Q: What does scalar-relativistic CCSD(T) give for the C + Bi system (two neutral atoms in free space) (lowest-energy electronic solution found, head-on encounter, energy as ECM) (remark: not checked against measurements; lacks spin-orbit coupling, which matters here)?
A: The minimum interatomic separation R_min in a collision at 1 eV is 1.567 Å, the minimum interatomic separation R_min in a collision at 3 eV is 1.504 Å, the minimum interatomic separation R_min in a collision at 10 eV is 1.365 Å, the minimum interatomic separation R_min in a collision at 30 eV is 1.173 Å and the minimum interatomic separation R_min in a collision at 100 eV is 0.915 Å.

Task: estimate the scalar-relativistic LDA result for an isolated pair of neutral He and Ca atoms (lowest electronic state found, head-on collision, by centre-of-mass energy) (remark: not checked against measurements).
Answer: minimum interatomic separation R_min in a collision at 1000 eV 0.2019 Å and minimum interatomic separation R_min in a collision at 3000 eV 0.1026 Å

Q: What does scalar-relativistic Hartree-Fock give for an isolated pair of neutral K and Lu atoms (lowest electronic state found, head-on collision, by centre-of-mass energy) (remark: not checked against measurements)?
A: The minimum interatomic separation R_min in a collision at 1000 eV is 0.596 Å and the minimum interatomic separation R_min in a collision at 3000 eV is 0.4247 Å.

Task: estimate the scalar-relativistic LDA result for the Li + Ru system (two neutral atoms in free space) (lowest-energy electronic solution found, head-on encounter, energy as ECM) (remark: not checked against measurements).
Answer: minimum interatomic separation R_min in a collision at 1000 eV 0.3193 Å and minimum interatomic separation R_min in a collision at 3000 eV 0.186 Å

Task: estimate the scalar-relativistic MP2 result for the Co + Hf system (two neutral atoms in free space) (lowest-energy electronic solution found, head-on encounter, energy as ECM) (remark: not checked against measurements; lacks spin-orbit coupling, which matters here; less sure, as one determinant describes the pair poorly; far from CCSD(T), as second order isn't enough).
Answer: minimum interatomic separation R_min in a collision at 30 eV 1.224 Å

Task: estimate the scalar-relativistic r2SCAN result for a free pair of neutral sodium atoms (lowest-energy electronic solution found, head-on encounter, energy as ECM) (remark: not checked against measurements).
Answer: minimum interatomic separation R_min in a collision at 1000 eV 0.3275 Å and minimum interatomic separation R_min in a collision at 3000 eV 0.1954 Å

Task: estimate the scalar-relativistic LDA result for the H + Bi system (two neutral atoms in free space) (lowest-energy electronic solution found, head-on encounter, energy as ECM) (remark: not checked against measurements).
Answer: minimum interatomic separation R_min in a collision at 300 eV 0.390 Å, minimum interatomic separation R_min in a collision at 1000 eV 0.232 Å and minimum interatomic separation R_min in a collision at 3000 eV 0.1348 Å

Q: What does scalar-relativistic MP2 give for an isolated pair of neutral K atoms (lowest electronic state found, head-on collision, by centre-of-mass energy) (remark: not checked against measurements)?
A: The minimum interatomic separation R_min in a collision at 1000 eV is 0.4687 Å and the minimum interatomic separation R_min in a collision at 3000 eV is 0.3038 Å.

Q: What does scalar-relativistic PBE0 give for the Te + I system (two neutral atoms in free space) (lowest-energy electronic solution found, head-on encounter, energy as ECM) (remark: not checked against measurements)?
A: The minimum interatomic separation R_min in a collision at 1 eV is 2.133 Å, the minimum interatomic separation R_min in a collision at 3 eV is 2.042 Å, the minimum interatomic separation R_min in a collision at 10 eV is 1.855 Å, the minimum interatomic separation R_min in a collision at 30 eV is 1.612 Å, the minimum interatomic separation R_min in a collision at 100 eV is 1.295 Å and the minimum interatomic separation R_min in a collision at 300 eV is 1.018 Å.

Q: What does scalar-relativistic CCSD(T) give for the Ti + Cu system (two neutral atoms in free space) (lowest-energy electronic solution found, head-on encounter, energy as ECM) (remark: not checked against measurements)?
A: The minimum interatomic separation R_min in a collision at 100 eV is 0.934 Å, the minimum interatomic separation R_min in a collision at 300 eV is 0.712 Å, the minimum interatomic separation R_min in a collision at 1000 eV is 0.516 Å and the minimum interatomic separation R_min in a collision at 3000 eV is 0.3541 Å.

Q: What does scalar-relativistic Hartree-Fock give for the Cl + Sr system (two neutral atoms in free space) (lowest-energy electronic solution found, head-on encounter, energy as ECM) (remark: not checked against measurements)?
A: The minimum interatomic separation R_min in a collision at 1000 eV is 0.537 Å and the minimum interatomic separation R_min in a collision at 3000 eV is 0.3624 Å.

Task: estimate the scalar-relativistic PBE0 result for the Sn + Os system (two neutral atoms in free space) (lowest-energy electronic solution found, head-on encounter, energy as ECM) (remark: not checked against measurements; lacks spin-orbit coupling, which matters here).
Answer: minimum interatomic separation R_min in a collision at 1 eV 1.954 Å, minimum interatomic separation R_min in a collision at 3 eV 1.887 Å, minimum interatomic separation R_min in a collision at 10 eV 1.736 Å, minimum interatomic separation R_min in a collision at 30 eV 1.522 Å and minimum interatomic separation R_min in a collision at 100 eV 1.245 Å

Q: What does scalar-relativistic CCSD(T) give for the Na + Cd system (two neutral atoms in free space) (lowest-energy electronic solution found, head-on encounter, energy as ECM) (remark: not checked against measurements)?
A: The minimum interatomic separation R_min in a collision at 1 eV is 2.282 Å, the minimum interatomic separation R_min in a collision at 3 eV is 1.939 Å, the minimum interatomic separation R_min in a collision at 10 eV is 1.564 Å, the minimum interatomic separation R_min in a collision at 30 eV is 1.271 Å, the minimum interatomic separation R_min in a collision at 100 eV is 0.992 Å and the minimum interatomic separation R_min in a collision at 300 eV is 0.736 Å.

Task: estimate the scalar-relativistic CCSD(T) result for the H + Ru system (two neutral atoms in free space) (lowest-energy electronic solution found, head-on encounter, energy as ECM) (remark: not checked against measurements).
Answer: minimum interatomic separation R_min in a collision at 1000 eV 0.1886 Å and minimum interatomic separation R_min in a collision at 3000 eV 0.101 Å

Task: estimate the scalar-relativistic ωB97M-V result for the Si + Ir system (two neutral atoms in free space) (lowest-energy electronic solution found, head-on encounter, energy as ECM) (remark: not checked against measurements).
Answer: minimum interatomic separation R_min in a collision at 1000 eV 0.571 Å and minimum interatomic separation R_min in a collision at 3000 eV 0.3998 Å

Q: What does scalar-relativistic r2SCAN give for the Li + Zn system (two neutral atoms in free space) (lowest-energy electronic solution found, head-on encounter, energy as ECM) (remark: not checked against measurements)?
A: The minimum interatomic separation R_min in a collision at 1 eV is 1.901 Å, the minimum interatomic separation R_min in a collision at 3 eV is 1.566 Å, the minimum interatomic separation R_min in a collision at 10 eV is 1.182 Å, the minimum interatomic separation R_min in a collision at 30 eV is 0.887 Å, the minimum interatomic separation R_min in a collision at 100 eV is 0.636 Å and the minimum interatomic separation R_min in a collision at 300 eV is 0.4325 Å.